DFT results

CoTeSe2 (space group C2/m); r²SCAN; absorption of a small sphere in water (400 to 700 nm) 19 μm²/μm³; absorption of a small sphere in water (700 to 1350 nm) 6.0 μm²/μm³
AgSnSr (space group Pnma); r²SCAN; absorption of a small sphere in water (400 to 700 nm) 18 μm²/μm³; absorption of a small sphere in water (700 to 1350 nm) 8.6 μm²/μm³
LaPdIn (space group P-62m); r²SCAN; absorption of a small sphere in water (400 to 700 nm) 18 μm²/μm³; absorption of a small sphere in water (700 to 1350 nm) 6.1 μm²/μm³
AuIn<sub>4</sub>Zn (space group P4/mmm); r²SCAN; absorption of a small sphere in water (400 to 700 nm) 8.0 μm²/μm³; absorption of a small sphere in water (700 to 1350 nm) 2.7 μm²/μm³
SrMo6Te8 (space group R-3); r²SCAN+rVV10; absorption of a small sphere in water (400 to 700 nm) 6.3 μm²/μm³; absorption of a small sphere in water (700 to 1350 nm) 2.8 μm²/μm³
AgSb<sub>2</sub> (space group P-3m1); r²SCAN+rVV10; absorption of a small sphere in water (400 to 700 nm) 6.6 μm²/μm³; absorption of a small sphere in water (700 to 1350 nm) 3.5 μm²/μm³
In<sub>5</sub>Pt<sub>2</sub>Sc<sub>4</sub> (space group P2/m); r²SCAN; absorption of a small sphere in water (400 to 700 nm) 18 μm²/μm³; absorption of a small sphere in water (700 to 1350 nm) 4.7 μm²/μm³
Au<sub>4</sub>Mg<sub>2</sub>Pd<sub>3</sub> (space group C2/m); r²SCAN; absorption of a small sphere in water (400 to 700 nm) 23 μm²/μm³; absorption of a small sphere in water (700 to 1350 nm) 5.1 μm²/μm³
BCFeY (space group P4/nmm); r²SCAN; absorption of a small sphere in water (400 to 700 nm) 17 μm²/μm³; absorption of a small sphere in water (700 to 1350 nm) 8.7 μm²/μm³
PtTe2I (space group C2/m); r²SCAN+rVV10; absorption of a small sphere in water (400 to 700 nm) 14 μm²/μm³; absorption of a small sphere in water (700 to 1350 nm) 6.4 μm²/μm³
AuZn<sub>15</sub> (space group P-6m2); r²SCAN; absorption of a small sphere in water (400 to 700 nm) 5.0 μm²/μm³; absorption of a small sphere in water (700 to 1350 nm) 2.7 μm²/μm³
Ag<sub>2</sub>Ba<sub>3</sub>Zn (space group P4/mmm); r²SCAN; absorption of a small sphere in water (400 to 700 nm) 28 μm²/μm³; absorption of a small sphere in water (700 to 1350 nm) 14 μm²/μm³
Co<sub>2</sub>InLa<sub>5</sub> (space group Immm); r²SCAN; absorption of a small sphere in water (400 to 700 nm) 16 μm²/μm³; absorption of a small sphere in water (700 to 1350 nm) 4.9 μm²/μm³
beta-HgS; r²SCAN+rVV10; absorption of a small sphere in water (400 to 700 nm) 8.7 μm²/μm³; absorption of a small sphere in water (700 to 1350 nm) 3.2 μm²/μm³
FeCoGa2 (space group P4/mmm); r²SCAN; absorption of a small sphere in water (400 to 700 nm) 17 μm²/μm³; absorption of a small sphere in water (700 to 1350 nm) 5.3 μm²/μm³
NSnZr<sub>6</sub> (space group R-3); r²SCAN; absorption of a small sphere in water (400 to 700 nm) 14 μm²/μm³; absorption of a small sphere in water (700 to 1350 nm) 4.8 μm²/μm³
Al<sub>2</sub>LaMgPt<sub>4</sub> (space group R-3m); r²SCAN; absorption of a small sphere in water (400 to 700 nm) 23 μm²/μm³; absorption of a small sphere in water (700 to 1350 nm) 3.5 μm²/μm³
CaIn<sub>2</sub>Mg (space group Fm-3m); r²SCAN; absorption of a small sphere in water (400 to 700 nm) 20 μm²/μm³; absorption of a small sphere in water (700 to 1350 nm) 2.2 μm²/μm³
Pd<sub>2</sub>PtW (space group P4mm); r²SCAN; absorption of a small sphere in water (400 to 700 nm) 10 μm²/μm³; absorption of a small sphere in water (700 to 1350 nm) 3.6 μm²/μm³
Mg<sub>3</sub>Nd (space group Fm-3m); r²SCAN; absorption of a small sphere in water (400 to 700 nm) 18 μm²/μm³; absorption of a small sphere in water (700 to 1350 nm) 5.1 μm²/μm³
Al<sub>4</sub>CO<sub>3</sub>Ti<sub>8</sub> (space group P-3m1); r²SCAN; absorption of a small sphere in water (400 to 700 nm) 16 μm²/μm³; absorption of a small sphere in water (700 to 1350 nm) 4.8 μm²/μm³
O<sub>6</sub>Pt<sub>2</sub>Sc (space group P-31m); r²SCAN; absorption of a small sphere in water (400 to 700 nm) 4.0 μm²/μm³; absorption of a small sphere in water (700 to 1350 nm) 4.6 μm²/μm³
GaHfSn (space group Cmcm); r²SCAN; absorption of a small sphere in water (400 to 700 nm) 11 μm²/μm³; absorption of a small sphere in water (700 to 1350 nm) 4.6 μm²/μm³
La4RuPd2 (space group C2/m); r²SCAN; absorption of a small sphere in water (400 to 700 nm) 16 μm²/μm³; absorption of a small sphere in water (700 to 1350 nm) 5.5 μm²/μm³